Computed values

Bi2 Cd1 Hf1 O6 [R3] by r2SCAN → average Bader volume of Bi 19.1 Å³, average Bader volume of Cd 14.8 Å³, average Bader volume of Hf 10.4 Å³, average Bader volume of O 14.0 Å³
ScZr8 [I4/mmm] by r2SCAN → average Bader volume of Sc 13.7 Å³, average Bader volume of Zr 24.6 Å³
Ag1 Na2 O2 Rb1 [Pnnm] by r2SCAN → average Bader volume of Rb 26.2 Å³, average Bader volume of Na 9.4 Å³, average Bader volume of Ag 29.0 Å³, average Bader volume of O 19.6 Å³
Fe1 Na3 Se3 [P21/c] by r2SCAN → average Bader volume of Na 10.1 Å³, average Bader volume of Fe 12.8 Å³, average Bader volume of Se 43.2 Å³